Calculated properties

formula  case  theory  remark  result
InGaZnO4 in the amorphous phase  13 O atoms (those within 4 Å of the defect) at an O vacancy holding one H (charge -1; as H on metal; the missing O was bonded to 2 In and 2 Zn; nearest metals In at 2.0 Å, Zn at 2.0 Å, In at 2.5 Å, Zn at 2.8 Å and Ga at 3.6 Å)  r²SCAN  not checked against measurements; a learned potential made the glass; it may ionize in a larger cell; metals trap two of the electrons, and in HSE06 such forms are almost never as stable as charge +1; without the cell's charged background, about 0.2 eV higher per unit of positive charge  average initial-state O 1s core-level binding energy shift relative to the same atoms in the defect-free structure 0.10 eV
clean (0001) surface of cobalt  (dimethylamino)trimethylsilane adsorbed, 0.84 nm² supercell  transition-state theory on optB88-vdW//r2SCAN+rVV10  not checked against measurements  Arrhenius E_des for intact molecular desorption at 250 °C 0.90 eV; log10 of the first-order rate constant for molecular desorption in s⁻¹ at 150 °C 7.7; log10 of the first-order rate constant for molecular desorption in s⁻¹ at 250 °C 9.8; log10 of the first-order rate constant for molecular desorption in s⁻¹ at 350 °C 11.1; log10 of the first-order rate constant for molecular desorption in s⁻¹ at 450 °C 12.1
bare TiC(100)  reaction HfCl4 → HfCl3* + Cl* at a full inhibitor layer of butanethiol (bound by BuSH → C4H9S* + H*; 2.5 per nm²), 1.21 nm² cell  r2SCAN+rVV10  not checked against measurements  adsorbed-product state energy with respect to the isolated reactants -1.81 eV
dissociative attachment of an electron to the isolated 1:1 tetrahydrofuran adduct of SnF4 to give the SnF4⁻ anion and free THF  thf: tetrahydrofuran  PBE0-D3(BJ)//ωB97X-D3(BJ)  not checked against measurements  minimum energy thermochemically required for the reaction at 0 K -1.51 eV
monoclinic hafnium(IV) oxide  Al_Hf–V_O pair, charge +2, spin 1/2, on the O site with 3 Hf at a mean 2.08 Å, about C1 symmetry, nucleus: Hf with 7 O at 2.03 to 2.26 Å, 4.32 Å from the atom with the most spin  HSE  the isotropic part lacks core polarization  ¹⁷⁷Hf isotropic hyperfine parameter a_iso 5.33 MHz; axial hyperfine constant b of hafnium-177 with A∥ = a + 2b 1.36 MHz
the gas-phase reaction Ti(NH2)(OMe)3 → Ti(OMe)3 + NH2  -  CCSD(T)//PBE0-D3(BJ)  not checked against measurements  reaction enthalpy for bond cleavage at 298 K 338.9 kJ/mol
amorphous Al2O3 with 7.2 OH/nm²  reaction [C2H3O2]* + Mo(cht)(CO)3 → [C2H3O2]Mo(cht)(CO)2* + CO (Mo(cht)(CO)3 = tricarbonyl(cycloheptatriene)molybdenum) at a full inhibitor layer of acetic acid (bound by AcOH + OH* → C2H3O2* + H2O; 5.4 per nm²), less one molecule per cell,, surface cell area 1.11 nm², p = 10 Pa  transition-state theory on HSE06-D3(BJ)//r2SCAN+rVV10  not checked against measurements; from a constrained structure, not a true saddle; one patch of a glass that a learned potential made; the reference layer relaxed to a lower form; the slab has a lower form; with estimated vibrations  Arrhenius Ea of the reaction from the adsorbed state at 250 °C 1.81 eV; log k (base 10, k in s⁻¹) for the surface reaction from the adsorbed state at 250 °C -5.6; decadic logarithm of the reverse reaction rate constant, k in s⁻¹, at 250 °C 6.0; log10 γ (γ = reaction probability per collision) at 250 °C -15.8
HfAl2O5 glass  one H2O molecule, most stable site in a single supercell, center 0.94 Å from the nearest unperturbed host atom, shortest guest–host distance d(H–O) = 1.38 Å  r2SCAN+rVV10  not checked against measurements; a learned potential made the glass; bonds of the glass change; for the intact gas, which may also react with the glass; counted from a lower form of the glass  E_sol (vs. free gas, < 0 if bound) -0.82 eV; vibrational zero-point contribution to the solution energy E_sol 0.09 eV